First-principles data

RbLiCdO2 [C2/m] was studied in r²SCAN, where its mass per unit volume equals 4.85 g cm⁻³, its ΔE vs. competing phases equals 0 meV atom⁻¹ and its cohesive energy equals 3.29 eV per atom.
Sr₃As₄ [Fdd2] was studied in r2SCAN+rVV10, where its mass per unit volume equals 4.72 g cm⁻³, its ΔE vs. competing phases equals -11 meV atom⁻¹ and its cohesive energy equals 3.75 eV per atom.
Within r2SCAN+D4, C₄S₂F₁₂ [P2₁/c] is found to have a mass per unit volume of 2.49 g cm⁻³ and a ΔE vs. competing phases of 302 meV atom⁻¹.
Within r²SCAN, WZrO₄ [P2/c] is found to have a mass per unit volume of 7.79 g cm⁻³, a ΔE vs. competing phases of 209 meV atom⁻¹ and a cohesive energy of 6.87 eV per atom.
Al₄Co₂Mn [R-3m] was studied in r²SCAN, where its mass per unit volume equals 5.03 g cm⁻³, its ΔE vs. competing phases equals 21 meV atom⁻¹, its cohesive energy equals 4.28 eV per atom and its density of states at the Fermi level equals 0.33 per eV per atom.
TbCr4Al8 [I4/mmm] was studied in r²SCAN, where its mass per unit volume equals 4.59 g cm⁻³, its ΔE vs. competing phases equals -4 meV atom⁻¹ and its density of states at the Fermi level equals 0.28 per eV per atom.
Within r²SCAN, RuCaO₄ [Pbcn] is found to have a mass per unit volume of 4.32 g cm⁻³, a ΔE vs. competing phases of 3 meV atom⁻¹ and a cohesive energy of 5.11 eV per atom.
cubic K2SiH6 [Fm-3m] was studied in r²SCAN, where its mass per unit volume equals 1.60 g cm⁻³, its ΔE vs. competing phases equals -84 meV atom⁻¹ and its cohesive energy equals 2.52 eV per atom.
Within r²SCAN, ordered Mg₀.₈Hg₀.₂S [R3m] is found to have a mass per unit volume of 3.26 g cm⁻³, a ΔE vs. competing phases of 38 meV atom⁻¹ and a cohesive energy of 3.56 eV per atom.
Within r2SCAN+rVV10, trirutile VTa₂O₆ is found to have a mass per unit volume of 8.21 g cm⁻³, a ΔE vs. competing phases of -43 meV atom⁻¹ and a cohesive energy of 7.32 eV per atom.
LaCu2Sn2 [P4/nmm] was studied in r²SCAN, where its mass per unit volume equals 7.79 g cm⁻³, its ΔE vs. competing phases equals -22 meV atom⁻¹, its cohesive energy equals 4.15 eV per atom and its density of states at the Fermi level equals 0.36 per eV per atom.
Within r²SCAN, Fe₃Mn₁₃ [Amm2] is found to have a mass per unit volume of 6.79 g cm⁻³, a ΔE vs. competing phases of 45 meV atom⁻¹, a cohesive energy of 3.45 eV per atom and a density of states at the Fermi level of 0.65 per eV per atom.